Calculated properties

- an extra B atom in amorphous Ta50Si20N30, relaxed from the largest voids, mean over sites: r²SCAN (remark: a learned potential made the glass) net Bader charge on B in the relaxed resting position -0.26 e, Bader volume of B at its equilibrium site 9.2 Å^3, B magmom, relaxed site 0.0 μB, minimum interatomic distance to B at its resting site 1.70 Å
- an extra B atom in amorphous MoN, in one cell, at the most stable site, with nearby atoms N 1.45, N 1.46, N 1.47, Mo 2.47, Mo 2.47, Mo 2.48 Å away: r²SCAN (remark: a learned potential made the glass) Bader effective charge of B 2.15 e, approximate partial atomic volume of boron 0.1 Å^3, maximum host-atom displacement (N atom) 0.99 Å
- orthorhombic TiSi (Pnma, no. 62), B in an interstitial position, most stable position, B coordination: 2 Si + 4 Ti: r²SCAN net Bader charge of boron -1.94 e, B Bader volume 12.8 Å^3
- clean Rh(111), B atom (in BCl2; bonded to 2 Cl, and to 2 Rh of the surface) of reacted BCl3 (split into BCl2 (on Rh) and Cl (on Rh)), θ = 1.01 nm⁻²: r2SCAN on r2SCAN+rVV10 geometries (remark: other products may be lower) ground-state partial charge on B from Bader analysis 1.20 e, QTAIM charge of B in the presence of the core hole, including the hole's charge 0.05 e, Bader electron gain ΔN of the adsorbate in response to core ionization (overestimates the transferred charge) 1.37
- BN (F-43m), C on B's site, charge +1, atom: B with 4 N at 1.55 to 1.60 Å, 2.6 Å from the defect: r²SCAN ground-state q_Bader(B) 2.20 e, defect-induced change in the Bader charge on boron 0.01 e
- Ge, B-Sn pair (B_Ge–Sn_Ge), at the measured lattice, charge -1, atom: B with 3 Ge at 2.12 Å and 1 Sn at 2.30 Å, part of the defect: r²SCAN ground-state q_Bader(B) -0.39 e
- (0001) surface of β-Si3N4 with NH2 and NH coverages of 6.0 and 6.0 nm⁻², B atom (bonded to 3 H, and to N of the surface) of intact adsorbed BH3, θ = 0.67 nm⁻²: r2SCAN on r2SCAN+rVV10 geometries ground-state partial charge on B from Bader analysis 1.85 e, QTAIM charge of B in the presence of the core hole, including the hole's charge 0.18 e, Bader electron gain ΔN of the adsorbate in response to core ionization (overestimates the transferred charge) 0.48
- pristine TiN(100), B atom (bonded to 3 F, and to N of the surface) of intact adsorbed BF3, θ = 0.86 nm⁻²: r2SCAN on r2SCAN+rVV10 geometries ground-state partial charge on B from Bader analysis 2.40 e, QTAIM charge of B in the presence of the core hole, including the hole's charge 1.90 e, Bader electron gain ΔN of the adsorbate in response to core ionization (overestimates the transferred charge) 0.93
- additional boron atom in the amorphous Ta36Si14N50 matrix, starting positions at the largest voids, after relaxation, mean over sites: r²SCAN (remark: a learned potential made the glass) QB(B) at the TS of the lowest-Ea hop 1.13 e, VB(B) at the TS of the lowest-Ea hop 5.9 Å^3, local magnetic moment of B at the transition state of the lowest-barrier jump 0.0 μB, B nearest-neighbor distance in the transition state of the easiest hop 1.44 Å
- pristine AlN(10-10), B atom (in BCl2; bonded to 2 Cl, and to N of the surface) of reacted BCl3 (split into BCl2 (on Al and N) and Cl (on Al)), θ = 1.08 nm⁻²: r2SCAN on r2SCAN+rVV10 geometries (remark: other products may be lower) ground-state partial charge on B from Bader analysis 2.11 e
- pristine RuAl(110), B atom (in B2H4; bonded to 3 H and B, and to Ru of the surface) of reacted B2H6 (split into B2H4 (on Ru) and 2 × H (on Ru)), θ = 1.00 nm⁻²: r2SCAN on r2SCAN+rVV10 geometries (remark: other products may be lower) ground-state partial charge on B from Bader analysis 1.48 e, QTAIM charge of B in the presence of the core hole, including the hole's charge -0.43 e, Bader electron gain ΔN of the adsorbate in response to core ionization (overestimates the transferred charge) 0.86
- clean Si(100)-p(2×2) with buckled dimers, B atom (in BF2; bonded to 2 F, and to Si of the surface) of reacted BF3 (split into BF2 (on Si) and F (on Si)), θ = 0.85 nm⁻²: r2SCAN on r2SCAN+rVV10 geometries (remark: other products may be lower) ground-state partial charge on B from Bader analysis 1.13 e